AM05 run on NiTa2S6, neutral S vacancy (next to 1 Ni) in a sheet, 27-atom cell finished: work function = 5.30 eV